| crystal | symmetry | system | method | median mean free path of heat-carrying phonons [nm] | median group speed of heat-conducting phonon modes [km/s] | median heat-carrier lifetime [ps] |
|---|---|---|---|---|---|---|
| L21 Co2MnSi | - | at 300 K | r²SCAN | 28 | 3.2 | 10 |
| double perovskite Ba2TmRuO6 | - | at 300 K | r²SCAN | 20 | 2.8 | 11 |
| FeSi-type ruthenium monosilicide | - | at 600 K | r²SCAN | 27 | 3.5 | 6.9 |
| GeS2 (germanium disulphide) | Ibam | at 600 K | r²SCAN+rVV10 | 9.6 | 5.2 | 2.1 |
| CeVO4Cl | C2/m | at 300 K | r²SCAN | 17 | 2.9 | 5.0 |
| AuF2 | Immm | at 300 K | r²SCAN+rVV10 | 20 | 3.3 | 6.8 |
| Ba5SrTe6 | C2/m | at 300 K | r²SCAN+rVV10 | 33 | 1.6 | 17 |
| PdPtF6 | R-3 | at 300 K | r²SCAN | 32 | 2.7 | 12 |